1. a Ge dangling bond (backed by two Ge and one O) with B in place of the Ge near the interface of GeO2 on Ge(001), 0.8 Å into the Ge from interface 1: DFT-r2SCAN (remark: one site in one model; shallow levels aren't counted) stable charge across the gap of Ge 0.00 e